We ran HSE06-D3(BJ)//r²SCAN+rVV10 on the reaction O-Mn(C5H5)* + N2H4 → O-Mn(NHNH2)* + CpH (co-reactant's ligand exchange; following O-H* + MnCp2 → O-Mn(C5H5)* + CpH; the grafted Mn is bonded to one O and one OH of the surface) on α-cristobalite SiO2(101) with 4.9 single silanols per nm² (1.63 nm² cell) (remark: r2SCAN+rVV10 missed its lab check on barriers; other bonds change too; the reference surface isn't in its lowest form) and found that its backward barrier from the adsorbed products is 0.50 eV and its Ea,overall incl. desorption (largest energy increase from any state to a later one) is 1.45 eV. When an O vacancy near the interface of amorphous HfO2 on monolayer WS2 (3.2 Å into the amorphous HfO2 from interface 1, total charge 0, reaction: among the atoms of the O vacancy + H2, a step that breaks Hf-H and forms Hf-H) is calculated with r²SCAN+rVV10 (remark: one path at one site in one model; a more direct path may be much lower; a doubtful saddle; no saddle lies above both ends; not checked against measurements), the reverse barrier is 1.38 eV. We ran RPBE on a Si dangling bond back-bonded to three Si atoms near the Al₂O₃/Si(001) interface (0.5 Å into the Si from interface 2, the lower (001) face of Si against Al2O3, total charge 0, reaction: Si-H + H2O → Si-OH + H2) (remark: one path at one site in one model; not checked against measurements) and found that its reverse barrier is 2.00 eV. When a dangling bond of O3≡Si• type near the SiO₂/Si₀.₇₅Ge₀.₂₅(001) interface (Si₀.₇₅Ge₀.₂₅ strained to Si) (3.6 Å into the amorphous SiO2 from interface 2, total charge 0, reaction: Si• + NH3 → Si-NH2 + H) is calculated with HISS (remark: one path at one site in one model; the bonds that change differ from those named; more than one step, with one saddle converged; the products have a lower arrangement; not checked against measurements), the reverse barrier is 0.37 eV. When the ligand transfer O* + COF2 → O-COF* + F*, which hands F to a top Al atom (originally bonded to 3 O) on bare amorphous Al2O3 (1.11 nm² cell) is calculated with ωB97M-V//r²SCAN+rVV10 (remark: not checked against measurements; a higher saddle may lie on the way; one patch of a glass that a learned potential made; the saddle covers only a later part of the step; the saddle covers only part of the step), the reverse barrier is 1.17 eV. When the etch step *Zn + *SH + HF(g) + H2O(g) → *Zn-F + H2O(g) + H2S(g) (HF turning SH into H2S, with H2O as the proton's relay) on zinc-blende ZnS(110), one H₂S per outermost Zn, one in three present as SH + H (1.22 nm² surface cell) is calculated with rev-vdW-DF2//r²SCAN+rVV10 (remark: not checked against measurements; a lower path may exist; the product is barely a minimum; the reference surface relaxed to a lower form), the backward barrier from the adsorbed product state is 0.00 eV. When the etch step (*N)2(*NH)SiF + H2O(g) → (*N)2SiF(OH)···*NH2 (H2O adding across the Si-N back bond (to *NH)) on amorphous Si3N4 with 4.3 NH2 and 4.3 NH per nm² (at the Si that starts bonded to F at 1.61, N at 1.70, N at 1.78 and N at 1.82 Å, 1.16 nm² cell) is calculated with rev-vdW-DF2//r²SCAN+rVV10 (remark: r2SCAN+rVV10 missed its lab check on barriers; its edge-sharing tetrahedra may be unusually reactive; one patch of a glass that a learned potential made; one site of one small amorphous model; other bonds change too; the surface is metastable, as it has a lower form), the reverse barrier is 3.85 eV. We ran r²SCAN+rVV10 on the etch step I(g) → I (on its neighbour Ge), with the surface's Ge-Ge (the named bond) parted, and Ge-H formed (the first reaction of I• near the Ge-Ge dimer bond of (*Ge)2(*GeH)GeI) on Ge(100)-(2×1) slab fully H-capped at the dimers, one H per dimer atom (1.28 nm² surface cell) (remark: this method missed its lab check on barriers; a barrierless path may exist; another bond may react more easily; its electronic state is in doubt; semilocal DFT tends to lower or remove radicals' barriers) and found that its reverse barrier is 0.43 eV. We ran RPBE//r²SCAN+rVV10 on the etch step *GaCl + HCl(g) → *GaCl-Cl + H (on 1 Sb) (HCl splitting its H-Cl bond; once the site has reacted with 1 HCl) on clean GaSb(110) surface (1.58 nm² surface cell) (remark: not checked against measurements; a higher saddle may lie on the way; other bonds change too; the product isn't quite the equation's; the saddle covers only a later part of the step; the saddle covers only part of the step) and found that its reverse barrier is 0.57 eV. When the etch step F(g) → F (on the site's own Si), with the surface's Ge-Si (the named bond) parted (the first reaction of F• near the Si-Ge back bond of (*Ge)2(*SiF)SiF; Ge in place of two of the site's Si neighbours) on Si(100)-(2×1) slab fully F-capped at the dimers, one F per dimer atom (1.18 nm² surface cell) is calculated with HSE06-D3(BJ)//r²SCAN+rVV10 (remark: this method missed its lab check on barriers; a barrierless path may exist; a lower path may exist; another bond may react more easily; its electronic state is in doubt; semilocal DFT tends to lower or remove radicals' barriers; the etchant has already bound at the start; the path was followed in a higher electronic state; the saddle covers only part of the step; the saddle may be that of another motion), the reverse barrier is 1.49 eV. We ran RPBE on a regular Si-Si bond near the SiO₂/Si(001) interface (model 3) (1.6 Å into the Si from interface 1, total charge 0, reaction: Si-Si + H2S → Si-SH + H-Si) (remark: one path at one site in one model; an end point may not be fully relaxed; more than one step, with one saddle converged; the products have a lower arrangement; not checked against measurements) and found that its reverse barrier is 0.94 eV. When the reaction O-H* + SiH3(NiPr2) → O-SiH3* + HNiPr2 (first ligand exchange) on 4H-SiC(0001), with one OH on each top Si atom (0.98 nm² cell) is calculated with rev-vdW-DF2//r²SCAN+rVV10 (remark: r2SCAN+rVV10 missed its lab check on barriers; a higher saddle may lie on the way; a lower path may exist; on the hexagonally stacked one of this polytype's two terraces; the by-product is still bonded), the backward barrier from the adsorbed products is 0.34 eV. We ran HISS on oxygen vacancy (V_O) close to the interface between amorphous La₂O₃ and amorphous HfO₂ (1.2 Å into the amorphous La2O3 from interface 1, total charge +1, reaction: H in the O vacancy → the vacancy + H on a nearby anion) (remark: one path at one site in one model; an end point may not be fully relaxed; may include a change elsewhere in the stack; not checked against measurements) and found that its reverse barrier is 0.47 eV. We ran HSE06-D3(BJ)//r²SCAN+rVV10 on the etch step (*N)(*O)2Si(NH2) + HF(g) + HF(g) → (*N)(*O)2SiF + HF(g) + NH3(g) (HF replacing NH2, with a second HF as the proton's relay) on amorphous Si₂N₂O with 1.7 × 10¹⁴ NH₂/cm², 3.4 × 10¹⁴ OH/cm² and 3.4 × 10¹⁴ NH/cm² (Si center, neighbors before reaction O (1.63 Å), O (1.64 Å), N (1.71 Å) and N (1.72 Å), scission of the 1.71 Å bond, 1.18 nm² cell) (remark: r2SCAN+rVV10 missed its lab check on barriers; a higher saddle may lie on the way; its edge-sharing tetrahedra may be unusually reactive; one patch of a glass that a learned potential made; one site of one small amorphous model; the saddle covers only a later part of the step; the saddle covers only part of the step; the surface is metastable, as it has a lower form) and found that its backward barrier from the surface-bound products is 0.71 eV. When the etch step *GaCl2 + HCl(g) → *GaCl2-Cl + H (on 1 N), where Cl is shared with Ga and Ga (HCl splitting its H-Cl bond) on GaN(0001), with three Cl for every four top Ga atoms (1.05 nm² cell) is calculated with HSE06-D3(BJ)//r²SCAN+rVV10 (remark: not checked against measurements; a higher saddle may lie on the way; a lower path may exist; the polar slab has an unscreened field; the saddle covers only a later part of the step; the saddle covers only part of the step), the reverse barrier is 1.06 eV. We ran HSE06-D3(BJ)//r²SCAN+rVV10 on the etch step COF2(g) → COF (on 1 Mg and 1 O) + F (on 2 Mg), with the surface's Mg-O parted (COF2 breaking its C-F bond) on clean MgO(100) surface (1.41 nm² surface cell) (remark: not checked against measurements; a lower path may exist; the path starts from an adduct; the product is barely a minimum; the saddle covers only a later part of the step; the saddle covers only part of the step; the saddle may be that of another motion) and found that its reverse barrier is 0.01 eV. When a Si₂Ge-back-bonded Ge dangling bond near the interface of SiO₂ with strain-free Si₀.₅Ge₀.₅(001) (0.5 Å into the Si0.5Ge0.5 from interface 2, total charge 0, reaction: Ge-H + H2O → Ge-OH + H2) is calculated with HISS (remark: one path at one site in one model; the products have a lower arrangement; not checked against measurements), the reverse barrier is 1.26 eV and the energy of the final state relative to the initial state is 1.17 eV. We ran HISS on a Ga dangling bond back-bonded to three N atoms near the HfO₂/GaN(0001) interface (0.7 Å into the GaN from interface 1, the Ga face, (0001), of GaN against HfO2, total charge 0, reaction: Ga• + H2O → Ga-OH + H) (remark: one path at one site in one model; the end was held apart, and is no minimum; the released atom ends up bonded, not free; a doubtful saddle; no saddle lies above both ends; the climb out of an intermediate well exceeds this barrier; more than one step, with one saddle converged; not checked against measurements) and found that its reverse barrier is 0.00 eV. When a normal As–As bond in the vicinity of the In₀.₅Ga₀.₅As(001)/Al₂O₃ interface (In₀.₅Ga₀.₅As with As termination) (1.2 Å into the In0.5Ga0.5As from interface 1, the upper As-terminated (001) face of In0.5Ga0.5As against Al2O3, total charge 0, reaction: among the atoms of As-As + NH3, a step that breaks As-Al, O-Al and N-H and forms As-H) is calculated with DFT-r2SCAN (remark: one path at one site in one model; a more direct path may be much lower; the products have a lower arrangement; not checked against measurements), the reverse barrier is 1.01 eV. When the etch step *RuI + *I → RuI2(g) (the Ru is an adatom, and takes I from the terrace) on (0001) surface of ruthenium carrying 1.0 I per nm² on the terrace (1.01 nm² surface cell) is calculated with RPBE//r²SCAN+rVV10 (remark: not checked against measurements; its electronic state is in doubt), the backward barrier from the adsorbed product state is 0.10 eV. When a Ge dangling bond (backed by three Ge) near the interface of GeO2 on Ge(001) (1.5 Å into the Ge from interface 2, total charge 0, reaction: Ge• + H2O → Ge-OH + H) is calculated with r²SCAN+rVV10 (remark: one path at one site in one model; the end is hardly a minimum; the climb out of an intermediate well exceeds this barrier; more than one step, with one saddle converged; not checked against measurements), the reverse barrier is 0.02 eV. We ran DFT-HSE06 on a regular Hf-O bond near the interface of HfO2 on Ge(001) (1.8 Å into the amorphous HfO2 from interface 1, the upper (001) face of Ge against HfO2, total charge 0, reaction: among the atoms of Hf-O + H2O, a step that breaks Ge-Ge, O-Hf, O-Hf, Hf-O and O-H and forms Ge-O, Hf-O, Hf-O and O-H) (remark: one path at one site in one model; a more direct path may be much lower; an end point may not be fully relaxed; not checked against measurements) and found that its reverse barrier is 2.40 eV. We ran DFT-r2SCAN on V_N near the Al₂O₃/GaN(0001) interface (6.1 Å into the GaN from interface 2, the N face, (000-1), of GaN against Al2O3, total charge +2, reaction: H in the N vacancy → the vacancy + H on a nearby anion) (remark: one path at one site in one model; the products have a lower arrangement; not checked against measurements) and found that its reverse barrier is 0.88 eV and its energy of the final state relative to the initial state is 1.41 eV. We ran DFT-HSE06 on an unsaturated bond on a Ga atom bonded to three N atoms, close to the interface of SiO₂ on the polar faces of Al₀.₂₅Ga₀.₇₅N (0.6 Å into the Al0.25Ga0.75N from interface 1, the metal face, (0001), of Al0.25Ga0.75N against SiO2, total charge 0, reaction: among the atoms of Ga-H + H′2, a step that breaks Ga-H and H-H and forms Ga-O and H-H) (remark: one path at one site in one model; a more direct path may be much lower; the H2 is bound to the site; the products have a lower arrangement; not checked against measurements) and found that its reverse barrier is 0.13 eV. We ran RPBE//r²SCAN+rVV10 on the reaction N-H* + AlH3(NMe3) → N-AlH2(NMe3)* + H2 (first ligand exchange) on (NH₂ + H)/AlN(101̄0) at a coverage of one NH₂ on each surface Al and one H on each surface N (0.93 nm² supercell) (remark: r2SCAN+rVV10 missed its lab check on barriers; a higher saddle may lie on the way; a lower path may exist; other bonds change too) and found that its backward activation energy from the adsorbed product complex is 1.85 eV. We ran DFT-HSE06 on a C DB with three Si nearest neighbours near the interface of SiO₂/4H-SiC, polar faces (0.8 Å into the 4H-SiC from interface 2, the C face, (000-1), of 4H-SiC against SiO2, total charge +1, reaction: among the atoms of C-H + H on an anion, a step that breaks O-H and forms C-H) (remark: one path at one site in one model; a more direct path may be much lower; this method missed its lab check) and found that its reverse barrier is 0.48 eV. We ran rev-vdW-DF2//r²SCAN+rVV10 on the etch step *GaBr2 + Br2(g) → *GaBr2-Br + Br (on 1 As), where Br is shared with In (Br2 splitting its Br-Br bond; once the site has reacted with 2 Br2) on clean In₀.₅Ga₀.₅As(110) (1.46 nm² surface cell) (remark: not checked against measurements; a barrierless path may exist; a higher saddle may lie on the way; a lower path may exist; the alloy is an ordered stand-in; the reference surface relaxed to a lower form; the saddle covers only a later part of the step; the saddle covers only part of the step) and found that its reverse barrier is 0.17 eV. When the reaction O-H* + InMe3 → O-InMe2* + CH4 (first ligand exchange) on hexagonal La₂O₃(0001) hydroxylated to 10.0 OH/nm² (1.20 nm² surface cell) is calculated with RPBE//r²SCAN+rVV10 (remark: r2SCAN+rVV10 missed its lab check on barriers; other bonds change too), the backward barrier from the adsorbed products is 1.49 eV. We ran RPBE on an O vacancy near the interface of HfO2/SiO2 on Si0.75Ge0.25(001) strained to Si (2.6 Å into the amorphous SiO2 from interface 1, the upper (001) face of Si0.75Ge0.25 against SiO2, total charge 0, reaction: among the atoms of Si-Si + HF, a step that breaks F-H and forms Hf-O, O-Hf, Si-H and Si-F) (remark: one path at one site in one model; a more direct path may be much lower; not checked against measurements) and found that its reverse barrier is 4.19 eV. We ran HISS on an O vacancy near the interface of amorphous Al₂O₃ on monolayer MoS₂ (1.5 Å into the amorphous Al2O3 from interface 1, total charge +2, reaction: H in the O vacancy + H on a nearby anion → the vacancy + H2) (remark: one path at one site in one model; may include a change elsewhere in the stack; the products have a lower arrangement; not checked against measurements) and found that its reverse barrier is 0.79 eV and its energy of the final state relative to the initial state is 0.82 eV. We ran r²SCAN+rVV10 on dangling bond on a silicon atom with two Si and one O nearest neighbors, in the vicinity of the HfO₂/Si(001) interface (0.4 Å into the Si from interface 1, the upper (001) face of Si against HfO2, total charge 0, reaction: Si-H + NH3 → Si-NH2 + H2) (remark: one path at one site in one model; the products have a lower arrangement; not checked against measurements) and found that its reverse barrier is 1.54 eV and its energy of the final state relative to the initial state is -0.07 eV. We ran ωB97M-V//r²SCAN+rVV10 on the ligand transfer Cl* + Hdmae → dmae* + HCl (dmae = 2-dimethylaminoethoxide), which hands dmae to a top Hf atom (originally bonded to 4 O and 3 Cl) on chlorinated m-HfO₂(1̄11), Cl areal density 9.2 × 10¹⁴ cm⁻² (1.31 nm² surface cell) (remark: r2SCAN+rVV10 missed its lab check on barriers; a far lower form of the product probably exists; a lower path may exist; includes the strain of a crowded layer) and found that its backward barrier from the adsorbed product state is 1.88 eV.